First-principles data

CsHS (cesium bisulfide) (space group P2_1/m, no. 11), +1% biaxial strain parallel to (010), zero out-of-plane strain
functional: DFT (PBEsol)
minimum optical phonon frequency ω_min at the Γ point (imaginary modes negative): 17.42 cm⁻¹
average high-frequency dielectric constant: 2.946
orientationally averaged refractive index in the long-wavelength limit: 1.716